compound	system	theory	remark	Fermi level above the 4H-SiC VBM at which charge states +2 and +1 have equal formation energy [eV]	Fermi level above the 4H-SiC VBM at which charge states +1 and -1 have equal formation energy [eV]
vacant Si site near the SiO<sub>2</sub>/4H-SiC interface, SiO<sub>2</sub> on both polar faces	3.2 Å from interface 1 toward the 4H-SiC bulk, Si face (0001) of 4H-SiC in contact with SiO<sub>2</sub>, C-coordinated site, CN = 4	r2SCAN meta-GGA	one site in one model; the defect moves or rebonds away from this site; the same calculation in HSE06 missed its lab check	0.78	1.22